First-principles data

With DFT-HSE06, we obtain for the half-Heusler BiNiZr(1 1 0) surface (11.0 Å thin film) a density of states within about 0.2 eV of the Fermi level of 0.373 states/eV per atom.